Simulation summary

Crystal & Space group & Case & Method & Remark & Result \\
\hline
PtCoGeSi₃ & R3m, no. 160 & - & rVV10 & - & mean density of states in a window of roughly ±0.2 eV centred on E_F 0.226 states/eV per atom \\
Co₄NiGe₂ & R-3m, no. 166 & -1.5% isotropic strain within the (0001) plane & BEEF-vdW & - & mean density of states in a window of roughly ±0.2 eV centred on E_F 0.930 states/eV per atom; spin polarisation near the Fermi level -32.64 %; maximum spin magnetic moment on a single atom 0.616 μB \\
In₂Zn₂MgSr & P-3m1, no. 164 & - & WC & - & mean density of states in a window of roughly ±0.2 eV centred on E_F 0.398 states/eV per atom \\
MgCdPt3Si & R3m & - & LDA & - & mean density of states in a window of roughly ±0.2 eV centred on E_F 0.210 states/eV per atom \\
PdTi₆Se₂ & P-62m, no. 189 & - & N12 & - & mean density of states in a window of roughly ±0.2 eV centred on E_F 0.613 states/eV per atom \\
NiCo₂TiSi₅ & P3m1, no. 156 & - & OFR2 & - & mean density of states in a window of roughly ±0.2 eV centred on E_F 0.367 states/eV per atom \\
VRu3 & Pm-3m & - & r2SCAN+SOC & - & mean density of states in a window of roughly ±0.2 eV centred on E_F 1.114 states/eV per atom; mean Fermi speed 4.573 10⁵ m/s \\
Ni₃Ru₃IrMo & P-4m2, no. 115 & with the lattice vectors of MoIrCo₃Ni₃ & HSE & - & mean density of states in a window of roughly ±0.2 eV centred on E_F 0.691 states/eV per atom \\
NiCo₈ & I4/mmm, no. 139 & - & HSE12s & doubtful: it relaxed to a cell whose proportions differ from the given one's by over 8% & mean density of states in a window of roughly ±0.2 eV centred on E_F 0.149 states/eV per atom; spin polarisation near the Fermi level 57.10 %; maximum spin magnetic moment on a single atom 2.393 μB \\
Ga₃Al₃AgSr & P4mm, no. 99 & - & SCAN & doubtful & mean density of states in a window of roughly ±0.2 eV centred on E_F 0.236 states/eV per atom \\
D1a Ni₄W & - & -1.5% isotropic strain within the (110) plane & AM05 & - & mean density of states in a window of roughly ±0.2 eV centred on E_F 0.892 states/eV per atom \\
Pd₃Co₃FeMn & P4mm, no. 99 & - & optB88-vdW & - & mean density of states in a window of roughly ±0.2 eV centred on E_F 0.981 states/eV per atom; spin polarisation near the Fermi level -35.53 %; maximum spin magnetic moment on a single atom 3.203 μB \\
WCoSi & F-43m & - & r2SCAN+rVV10 & - & mean density of states in a window of roughly ±0.2 eV centred on E_F 1.355 states/eV per atom; mean Fermi speed 2.358 10⁵ m/s \\
MoZr₇ & P4/mmm, no. 123 & - & r²SCAN & - & mean density of states in a window of roughly ±0.2 eV centred on E_F 1.494 states/eV per atom \\
Sn₂InPd₃ & P6/mmm, no. 191 & - & LDA & - & mean density of states in a window of roughly ±0.2 eV centred on E_F 0.287 states/eV per atom \\
MnPd3Ni4 & I4/mmm & - & HSE & - & mean density of states in a window of roughly ±0.2 eV centred on E_F 0.319 states/eV per atom; spin polarisation near the Fermi level -18.34 %; maximum spin magnetic moment on a single atom 4.314 μB \\